Simulation summary

With r²SCAN+rVV10, we obtain for a rearranged form of bare monoclinic ZrO2(001), after replacing 5.6 O per nm² by S (1.07 nm^2 surface supercell) (remark: a rebuilt layer, which a real surface needn't reach) an average Bader charge on added S atoms coordinated to 2 Zr of -1.10 e and a d_S-Zr (avg.), added S bound to 2 Zr of 2.482 Å.